First-principles data

Formula  Case  Theory  Shortest bond from adsorbate Si to surface Pd [Å]
Si2H6 on clean Pd(111)  coverage 0.95 per nm², reacted: split into 2 × SiH (on Pd) and 4 × H (on Pd), 4 Si-H and 1 Si-Si bonds opened  rev-vdW-DF2  2.24